Computed values

* Ca5Zn (P4/mmm): r²SCAN states at the Fermi level per eV per atom of its element (Ca 3d) 0.91, states at the Fermi level per eV per atom of its element (Zn 3d) 0.007
* Ag5Al7 (Amm2): r²SCAN states at the Fermi level per eV per atom of its element (Ag 4d) 0.058, states at the Fermi level per eV per atom of its element (Al 3p) 0.24
* La2Ni9Zn (Cmmm): r²SCAN states at the Fermi level per eV per atom of its element (La 5d) 0.33, states at the Fermi level per eV per atom of its element (La 4f) 0.046, states at the Fermi level per eV per atom of its element (Ni 3d) 0.72, states at the Fermi level per eV per atom of its element (Zn 3d) 0.018
* ScRhIr2B2 (Cmmm): r²SCAN states at the Fermi level per eV per atom of its element (Sc 3d) 0.40, states at the Fermi level per eV per atom of its element (Rh 4d) 0.39, states at the Fermi level per eV per atom of its element (Ir 5d) 0.13, states at the Fermi level per eV per atom of its element (B 2p) 0.10
* ScPdAs (P63mc): r²SCAN states at the Fermi level per eV per atom of its element (Sc 3d) 0.052, states at the Fermi level per eV per atom of its element (Pd 4d) 0.010, states at the Fermi level per eV per atom of its element (As 4s) 0.001, states at the Fermi level per eV per atom of its element (As 4p) 0.018
* MoRh4Ir (Cmmm): r²SCAN states at the Fermi level per eV per atom of its element (Mo 4d) 0.69, states at the Fermi level per eV per atom of its element (Rh 4d) 0.74, states at the Fermi level per eV per atom of its element (Ir 5d) 0.62
* SrPt2Sb2 (C2/m): r²SCAN states at the Fermi level per eV per atom of its element (Sr 4d) 0.34, states at the Fermi level per eV per atom of its element (Pt 5d) 0.31, states at the Fermi level per eV per atom of its element (Sb 5s) 0.038, states at the Fermi level per eV per atom of its element (Sb 5p) 0.35
* Ag14AuZn (Amm2): r²SCAN states at the Fermi level per eV per atom of its element (Ag 4d) 0.038, states at the Fermi level per eV per atom of its element (Au 5d) 0.073, states at the Fermi level per eV per atom of its element (Zn 3d) 0.004